{"compound": "GaF3(01-12) (6-fold coordinated site)", "system": "reaction Ga(OCH3)2* + F* + Si(CH3)3(OCH3)(g) → Ga(OCH3)3* + SiF(CH3)3(g) at a top Ga atom (originally bonded to 6 F), surface area of 2.01 nm² per cell", "method": "ωB97M-V//r2SCAN+rVV10", "remark": "not checked against measurements; a state may be metastable", "reaction energy of the ligand's uptake [eV]": -0.20}